formula; symmetry; system; theory; result
orthorhombic Ca2BiO6As; Cmc21; H_i, Δμ at the growth limit of lowest defect ΔH_f; r2SCAN with HSE06 band edges; "ΔE_f(q = +1) with the Fermi energy at the VBM -1.13 eV; ΔE_f(q = 0) with the Fermi energy at the VBM 2.40 eV; ΔE_f(q = -1) with the Fermi energy at the VBM 4.76 eV"
trigonal SnBiSbO6; P312; V_Bi, Δμ at the growth limit of lowest defect ΔH_f; r2SCAN with HSE06 band edges; "ΔE_f(q = +1) with the Fermi energy at the VBM 6.46 eV; ΔE_f(q = -2) with the Fermi energy at the VBM 7.33 eV; ΔE_f(q = -3) with the Fermi energy at the VBM 8.09 eV"